First-principles data

[PBEsol] InGa2B2Sb5 in R3m, (11-20) surface, 6.1 Å film: workfunction = 4.2 eV
[MS-B86bl] Fe2RhAu in I4/mmm, (100) surface, 7.6 Å film: workfunction = 4.6 eV
[SCAN+rVV10] orthorhombic YIrGa in No. 62, (0 0 1) surface, film 3.8 angstroms in thickness: workfunction = 2.8 eV
[BEEF-vdW] trigonal Ba2Rh in No. 164, (11-20) surface, film 4.4 angstroms in thickness: workfunction = 2.2 eV
[r2SCAN+SOC] cubic Ba2Au in No. 227, (1 1 0) surface, film 11.6 angstroms in thickness: workfunction = 2.4 eV
[PBEsol] tetragonal Ti4Co5Cu in No. 123, (1 0 1) surface, film 8.7 angstroms in thickness: workfunction = 3.8 eV
[r2SCAN] tetragonal Nb2Fe in No. 139, (1 0 0) surface, film 4.7 angstroms in thickness: workfunction = 3.9 eV
[r2SCAN] rhombohedral Ag7Cu2 in No. 148, (10-11) surface, film 8.3 angstroms in thickness: workfunction = 4.1 eV
[PBEsol] MnCo3 in P-6m2, (11-20) surface, 6.1 Å film (remark: doubtful: the cells may differ in a second way, such as a distortion that only some of them made, so their differences needn't come from the stated change): workfunction = 4.3 eV
[AM05] cubic TiMnRhCo in No. 216, (1 1 0) surface, film 6.3 angstroms in thickness: workfunction = 4.3 eV
[PBEsol+SOC] Ba2CoN2, (001) film, thickness t ≈ 13 Å (ordered-cell indices): workfunction = 1.5 eV
[r2SCAN] tetragonal RaMnSbF in No. 129, (1 0 0) surface, film 6.7 angstroms in thickness (remark: not the ground state; doubtful): workfunction = 2.5 eV
[HSE06] tetragonal Zr2MnRh in No. 123, (1 1 0) surface, film 6.8 angstroms in thickness (remark: doubtful): workfunction = 3.9 eV
[PBEsol] orthorhombic LaPt in No. 63, (1 0 0) surface, film 7.9 angstroms in thickness: workfunction = 3.1 eV
[r2SCAN] orthorhombic Ta6W5Ru in No. 71, (0 0 1) surface, film 13.6 angstroms in thickness: workfunction = 4.8 eV
[PBEsol] cubic PtCuAl in No. 216, (1 1 0) surface, film 6.1 angstroms in thickness: workfunction = 4.6 eV
[r2SCAN] tetragonal SrLa4Se5 in No. 139, (1 1 0) surface, film 6.0 angstroms in thickness: workfunction = 2.4 eV
[PBEsol] tetragonal MoCr4 in No. 87, (1 0 0) surface, film 16.1 angstroms in thickness: workfunction = 4.5 eV
[r2SCAN] VPt3 in Pm-3m, (311) surface, 5.8 Å film (remark: doubtful): workfunction = 4.9 eV
[BEEF-vdW] ordered Hf0.5Ti0.5VSe4, neutral Va_Se center (next to 2 Hf and 1 V) in a sheet, 36-atom host supercell (remark: doubtful): workfunction = 5.3 eV
[r2SCAN+D3(BJ)] monoclinic ordered ZrSe0.75Te1.25 in No. 6, sheet, thickness of 2 layers: workfunction = 5.0 eV
[HSE06] cubic HfRhNiSn in No. 216, (1 1 0) surface, film 6.7 angstroms in thickness: workfunction = 4.0 eV
[SG4] Mg3Y2Cu in P63/mmc, (10-10) surface, 5.1 Å film: workfunction = 3.2 eV
[HSE12] tetragonal MnCo4Ni4 in No. 139, (1 0 0) surface, film 7.4 angstroms in thickness: workfunction = 4.0 eV